RPBE predicts that S in the symmetric tilt Σ3(112)/[1-10] GB of fcc Cu (solute concentration at the boundary of 1 atom/0.63 nm²) (remark: the same calculation in r2SCAN missed its lab check) has an E$_{seg}$,min (from a bulk Cu substitutional site, negative if bound) of -0.40 eV.